Calculated properties

| Formula | Space group | System | Theory | Density of states within about 0.4 eV of the Fermi level [states/eV per atom] |
|---|---|---|---|---|
| rhombohedral AlC₃Hf₂Ta | R3m | neutral aluminum vacancy defect (VAl), periodic cell with 28 atoms | r2SCAN+SOC | 0.308 |
| cubic AgCl₆PdTl₂ | Fm3̄m | lead substitutional on thallium (PbTl), 1/8 substitution | HISS | 0.240 |